First-principles data

Au substituting for Cu in a sheet of Cu2CrS4 (1 in 8) was studied in r2SCAN meta-GGA, where its electron affinity (EA) equals 5.16 eV.